When vacancy-assisted Bi migration in TiB2 [P6/mmm] (replacing titanium, with a titanium-site vacancy as its partner) is calculated with PBEsol on r²SCAN geometries (remark: the same calculation in r2SCAN missed its lab check; may not be converged with the cell's size; an upper bound), the activation energy of diffusion at a fixed vacancy concentration is 4.92 eV.
We ran optB86b-vdW on r²SCAN geometries on vacancy-assisted Ir migration in MoSi2 [I4/mmm] (from substitutional Ir on the Si sublattice plus an Si vacancy, the most stable pair having Ir on an Mo site) (remark: the same calculation in r2SCAN missed its lab check; may not be converged with the cell's size; an upper bound) and found that its activation energy of diffusion at a fixed vacancy concentration is 0.04 eV.
We ran RPBE on r²SCAN geometries on vacancy-assisted Ti migration in NbN [P-6m2] (replacing niobium, with a niobium-site vacancy as its partner) (remark: the same calculation in r2SCAN missed its lab check) and found that its activation energy of diffusion at a fixed vacancy concentration is 2.64 eV.
When vacancy-assisted Si migration in HfC [Fm-3m] (replacing hafnium, with a hafnium-site vacancy as its partner) is calculated with RPBE on r²SCAN geometries (remark: the same calculation in r2SCAN missed its lab check; a lower path may be missing), the activation energy of diffusion at a fixed vacancy concentration is 2.15 eV.
We ran r2SCAN on vacancy-assisted Na migration in IrSi [Pnma] (at a Si lattice site with a paired Si vacancy, cell axes ordered b < a < c) (remark: this method missed its lab check; may not be converged with the cell's size; an upper bound) and found that its activation energy of diffusion at a fixed vacancy concentration is 0.81 eV.
We ran PBEsol on r²SCAN geometries on V migration by the vacancy mechanism in MoC [P-6m2] (on Mo's site, paired with a vacancy of Mo) (remark: the same calculation in r2SCAN missed its lab check) and found that its activation energy of diffusion at a fixed vacancy concentration is 2.93 eV.
When vacancy-assisted Sn migration in AlSc [Pm-3m] (replacing aluminum, with an aluminum-site vacancy as its partner) is calculated with RPBE on r²SCAN geometries (remark: the same calculation in r2SCAN missed its lab check; the whole cell distorts, so it may depend on the cell's size; an upper bound), the activation energy of diffusion at a fixed vacancy concentration is 2.20 eV.
We ran optB86b-vdW on r²SCAN geometries on Os migration by the vacancy mechanism in Mo3Al [Pm-3n] (on Mo's site, paired with a vacancy of Mo) (remark: the same calculation in r2SCAN missed its lab check; an upper bound) and found that its activation energy of diffusion at a fixed vacancy concentration is 3.00 eV.
When Ta migration by the vacancy mechanism in RhAl [Pm-3m] (on Rh's site, paired with a vacancy of Rh) is calculated with optB86b-vdW on r²SCAN geometries (remark: the same calculation in r2SCAN missed its lab check; an upper bound), the activation energy of diffusion at a fixed vacancy concentration is 3.27 eV.
When vacancy-assisted Zr migration in Ti3SiC2 [P63/mmc] (replacing silicon, with a silicon-site vacancy as its partner) is calculated with PBEsol on r²SCAN geometries (remark: the same calculation in r2SCAN missed its lab check), the activation energy of diffusion at a fixed vacancy concentration is 1.06 eV.
We ran optB86b-vdW on r²SCAN geometries on Sb migration by the vacancy mechanism in NbC [Fm-3m] (on Nb's site, paired with a vacancy of Nb) (remark: the same calculation in r2SCAN missed its lab check) and found that its activation energy of diffusion at a fixed vacancy concentration is 4.82 eV.
We ran PBEsol on r²SCAN geometries on V migration by the vacancy mechanism in NiAl [Pm-3m] (on Al's site, paired with a vacancy of Al) (remark: the same calculation in r2SCAN missed its lab check) and found that its activation energy of diffusion at a fixed vacancy concentration is 2.25 eV.
We ran RPBE on r²SCAN geometries on vacancy-assisted Rh migration in IrO2 [P42/mnm] (replacing iridium, with an iridium-site vacancy as its partner) (remark: the same calculation in r2SCAN missed its lab check) and found that its activation energy of diffusion at a fixed vacancy concentration is 3.90 eV.
We ran optB86b-vdW on r²SCAN geometries on vacancy-assisted Ga migration in Ti5Si3 [P63/mcm] (replacing titanium, with a titanium-site vacancy as its partner) (remark: the same calculation in r2SCAN missed its lab check; an upper bound) and found that its activation energy of diffusion at a fixed vacancy concentration is 2.10 eV.
We ran optB86b-vdW on r²SCAN geometries on vacancy-assisted Re migration in VN [P-6m2] (replacing vanadium, with a vanadium-site vacancy as its partner) (remark: the same calculation in r2SCAN missed its lab check) and found that its activation energy of diffusion at a fixed vacancy concentration is 2.48 eV.
We ran RPBE on r²SCAN geometries on Pt migration by the vacancy mechanism in NbSi2 [P6222] (on Si's site, paired with a vacancy of Si) (remark: the same calculation in r2SCAN missed its lab check) and found that its activation energy of diffusion at a fixed vacancy concentration is 0.53 eV.
We ran PBEsol on r²SCAN geometries on vacancy-assisted Ag migration in MoP [P-6m2] (replacing molybdenum, with a molybdenum-site vacancy as its partner) (remark: the same calculation in r2SCAN missed its lab check; a structure wasn't relaxed in its final electronic state) and found that its activation energy of diffusion at a fixed vacancy concentration is 3.85 eV.
When vacancy-assisted La migration in Mo3Si [Pm-3n] (replacing molybdenum, with a molybdenum-site vacancy as its partner) is calculated with optB86b-vdW on r²SCAN geometries (remark: the same calculation in r2SCAN missed its lab check), the activation energy of diffusion at a fixed vacancy concentration is 1.75 eV.
When vacancy-assisted Ti migration in TaN [P-62m] (replacing tantalum, with a tantalum-site vacancy as its partner) is calculated with RPBE on r²SCAN geometries (remark: the same calculation in r2SCAN missed its lab check; may not be converged with the cell's size), the activation energy of diffusion at a fixed vacancy concentration is 3.84 eV.
When vacancy-assisted Ca migration in Ta2N [P-31m] (replacing tantalum, with a tantalum-site vacancy as its partner) is calculated with optB86b-vdW on r²SCAN geometries (remark: the same calculation in r2SCAN missed its lab check), the activation energy of diffusion at a fixed vacancy concentration is 3.56 eV.
We ran r2SCAN on vacancy-assisted Ag migration in NbB2 [P6/mmm] (replacing niobium, with a niobium-site vacancy as its partner) (remark: this method missed its lab check; the ideal crystal is unstable in this method; an upper bound) and found that its activation energy of diffusion at a fixed vacancy concentration is 5.35 eV.
When vacancy-assisted In migration in ZrB2 [P6/mmm] (replacing zirconium, with a zirconium-site vacancy as its partner) is calculated with r2SCAN (remark: this method missed its lab check; may not be converged with the cell's size), the activation energy of diffusion at a fixed vacancy concentration is 5.06 eV.
When Ir migration by the vacancy mechanism in TaC [Fm-3m] (on Ta's site, paired with a vacancy of Ta) is calculated with optB86b-vdW on r²SCAN geometries (remark: the same calculation in r2SCAN missed its lab check), the activation energy of diffusion at a fixed vacancy concentration is 4.37 eV.
When Mo migration by the vacancy mechanism in TaB2 [P6/mmm] (on Ta's site, paired with a vacancy of Ta) is calculated with optB86b-vdW on r²SCAN geometries (remark: the same calculation in r2SCAN missed its lab check), the activation energy of diffusion at a fixed vacancy concentration is 5.49 eV.